Formula & Symmetry & Method & Heat of formation [eV per atom] \\
\hline
triclinic MgO$_6$TaV$_2$ & P1 & r²SCAN+U & -2.82 \\
orthorhombic CaMo$_2$O$_4$ & Pnma & r²SCAN+U & -2.39 \\